Calculated properties

| Crystal | Space group | Case | Method | Result |
|---|---|---|---|---|
| CoAlCl6 | - | Zn atom occupying a Co lattice site in a sheet, site fraction 1/4 | GGA-PBEsol | net spin magnetic moment per cell 1 μB; highest spin moment of any atom 0.217 μB |
| D019 MoCo3 | P6_3/mmc | Al atom occupying a Mo lattice site, site fraction 1/6 | GGA-PBEsol | DOS within ~0.4 eV of E_F 1.007 states/eV per atom; net spin magnetic moment per cell 0.000 μB; highest spin moment of any atom 0.000 μB |